Simulation summary

Bi17 Hf1 O36 Y6 (P1, no. 1)
functional: r2SCAN
remark: the magnetic order is undecided
highest magnetic moment on any atom: 0.05 μB
spontaneous magnetization: 0.01 T

As2 Ba1 Ge1 O8 (C2/m, no. 12)
functional: r2SCAN
ρ: 4.82 g/cm^3
formation energy ΔE_cp relative to the most competing phases: -2 meV/atom
E_coh: 4.76 eV per atom